DFT results

compound & symmetry & theory & calculated VBM–CBM gap [eV] \\
\hline
rhombohedral CdIn$_{6}$Cl$_{8}$ & R$\bar{3}$ & HSE06 & 3.18 \\